With HSE06, we obtain for a dangling bond on a Ge atom bonded to three O, with H added, near the interface of GeO2 on Ge(111) (a-GeO2 side of interface 2, d = 5.9 Å) (remark: one site in one model; shallow levels aren't counted; a lower structure may be missing) a stable charge across the gap of Ge of 0.00 e.